DFT results

When Rb₂Li₂BaNiAs₂S₂ in Pmma, no. 51 is calculated with r²SCANh, the calculated Eg is 1.24 eV.